When a 2D slab of CrPS4 (C2/m, No. 12) (2-layer) is calculated with DFT (LDA), the maximum local spin moment is 2.929 μ_B. When a (100)-oriented Sr2CuGe2O7 surface (P-42_1m, No. 113) (4.1 Å slab) is calculated with hybrid DFT (HSE06), the maximum local spin moment is 0.714 μ_B. When Bi substituting for Cu in delafossite CuAlO2 (R-3m) (1 in 13) is calculated with DFT (r2SCAN) (remark: doubtful: two programs disagree under PBEsol), the maximum local spin moment is 0.180 μ_B. We ran DFT-PBEsol on the (100) surface of CsCaMnCl6 (C2) (6.9 Å film) and found that its maximum local spin moment is 3.453 μ_B. When the point defect Ta_Nb (site 1 of 2) in ZrNb2MoS8 (P3m1, No. 156) (1 in every 6 substituted) is calculated with HSEsol, the maximum local spin moment is 0.620 μ_B. We ran DFT-PBEsol on MnSbSe2Br (Pnma) (remark: not the ground state) and found that its maximum local spin moment is 4.345 μ_B. We ran LDA+U on UNI (P4/nmm, No. 129) and found that its maximum local spin moment is 2.001 μ_B. When a (100)-oriented SrCuCrAs2 surface (I-4m2, No. 119) (4.0 Å slab) is calculated with hybrid DFT (HSE06), the maximum local spin moment is 3.472 μ_B. When Hf substituting for V in Ta2VO6 (P42/mnm) (1 in 4) is calculated with DFT (r2SCAN) (remark: not the ground state), the maximum local spin moment is 2.215 μ_B. We ran DFT (r2SCAN) on the point defect As_Se in Ca2SeTe (P4/mmm, No. 123) (dopant: As, 25%) (remark: doubtful: differences from other cells or methods may come from unequal k-meshes, smearings or other settings) and found that its maximum local spin moment is 0.523 μ_B. We ran hybrid DFT (HSE06) on a (100)-oriented CsGdTe4 surface (P4/nbm, No. 125) (6.8 Å slab) and found that its maximum local spin moment is 7.095 μ_B. When NpCl3 (P6_3/m, No. 176) is calculated with HSEsol, the maximum local spin moment is 3.943 μ_B. We ran DFT (r2SCAN) on the neutral point defect V_O (site 8 of 10) in Li6CuB4O10 (P1, No. 1) (cell size N_atoms = 42) and found that its maximum local spin moment is 0.677 μ_B. When CaCuPtO4 (Imma, No. 74) is calculated with DFT-PBEsol, the maximum local spin moment is 0.536 μ_B and the optical transition energy (median) is 4.855 eV. We ran GAM on the point defect Te_I (3-fold site) in SrI2 (Pbca, No. 61) (1 in every 16 substituted) (remark: doubtful: differences from other cells or methods may come from unequal k-meshes, smearings or other settings) and found that its maximum local spin moment is 0.408 μ_B. When Ba2MnO4 (I4/mmm, No. 139) is calculated with HSE03 (remark: not the ground state), the maximum local spin moment is 2.769 μ_B. We ran HISS on Co2P2O7 (P2_1/c, No. 14) (remark: not the ground state) and found that its maximum local spin moment is 2.723 μ_B. We ran DFT-PBEsol on the point defect Y_Ba in laurionite-type BaHOI (1 in every 8 substituted) (remark: doubtful: differences from other cells or methods may come from unequal k-meshes, smearings or other settings) and found that its maximum local spin moment is 0.172 μ_B. When double perovskite Ca2FeOsO6 is calculated with PBEsol+U, the maximum local spin moment is 4.154 μ_B. When the (100) surface of KScRu2O6 (Imm2) (5.6 Å film) is calculated with HSEsol, the maximum local spin moment is 1.133 μ_B. We ran hybrid DFT (HSE06) on a (010)-oriented MnCo3Ga2 surface (Cmmm, No. 65) (17.8 Å slab) and found that its maximum local spin moment is 3.584 μ_B. When the point defect Fe_Cu in LaCu3O4 (Pm-3n, No. 223) (1 in every 12 substituted) is calculated with DFT (r2SCAN), the maximum local spin moment is 2.860 μ_B. When Y3RuO7 (C222_1, No. 20) is calculated with DFT (r2SCAN) (remark: not the ground state), the maximum local spin moment is 1.783 μ_B. We ran HSE12 on a (100)-oriented KFeAgF6 surface (C2, No. 5) (11.8 Å slab) and found that its maximum local spin moment is 4.374 μ_B.